Crystal, Case, Method, Remark, Stable charge with the Fermi level at the VBM of amorphous Hf0.5Zr0.5O2 [e], Stable charge with the Fermi level at the CBM of amorphous Hf0.5Zr0.5O2 [e]
oxygen interstitial close to the amorphous Hf0.5Zr0.5O2/amorphous SiO2 interface, "d = 1.2 Å from interface 1 into a-Hf0.5Zr0.5O2, bonding: 3 Zr (q = +1), 3 Zr (q = -2)", r²SCAN, one site in one model; shallow levels aren't counted; includes a wider rearrangement of the stack; the defect moves or rebonds away from this site, 0.00, -2